DFT results

Q: What does DFT-PBEsol give for a sheet of ScFeCl6 (remark: doubtful: it includes the strain energy of another functional's geometry)?
A: The energy of mixing from ScCl3 and FeCl3 as such sheets is 7.364 meV/atom.